Calculated properties

formula	symmetry	functional	remark	B/G	speed of longitudinal sound waves [km s⁻¹]	transverse sound velocity [km s⁻¹]	average sound velocity [km s⁻¹]	T$_{Debye}$ [K]	minimum lattice thermal conductivity κ$_{min}$ [W m⁻¹ K⁻¹]
Ba$_{2}$Cu$_{3}$O$_{4}$Br$_{2}$	I4/mmm	r2SCAN	-	2.25	4.21	2.22	2.48	269	0.64
Y8ZnSe4S3	R-3m	r2SCAN	metallic, and in good metals electrons carry most of the heat	1.77	5.13	2.91	3.24	339	0.75
La6Ge2SeS3	C2/m	r²SCAN+rVV10	metallic, and in good metals electrons carry most of the heat	1.74	4.72	2.69	2.99	294	0.61
YMgTl	P-62m	r2SCAN	metallic, and in good metals electrons carry most of the heat	1.33	4.15	2.55	2.81	285	0.60
Sr$_{6}$Bi$_{2}$O$_{11}$	P1	r2SCAN	-	2.08	4.90	2.65	2.96	347	0.88
La$_{2}$NiRh$_{2}$Si$_{3}$	Amm2	r2SCAN	metallic, and in good metals electrons carry most of the heat	1.98	5.50	3.02	3.37	379	0.92
AgBiF$_{4}$	P4/mmm	r2SCAN	-	3.07	4.03	1.92	2.16	259	0.71
LaAs$_{5}$	P2$_{1}$/m	r2SCAN	-	1.83	3.91	2.20	2.45	251	0.55